GaAlS3 [Cc, monoclinic] by PET-OMat-S (machine-learned potential) -> volume 22.7 Å³ per atom
AlInGaSb3 [Pmn21, orthorhombic], 2/2 superlattice by MACE-MPA-0 (machine-learned potential) -> volume 31.8 Å³ per atom
Ta2SnPbS4 [P-6m2], 2 + 2 superlattice by DFT (PBEsol) -> volume 20.8 Å³ per atom
ZrIn [Pnma] by DFT (PBEsol) -> volume 22.6 Å³ per atom